DFT results

Task: estimate the DFT (r2SCAN) result for AlGaSc2Te6 [P2_1/m, monoclinic].
Answer: bulk modulus 24 GPa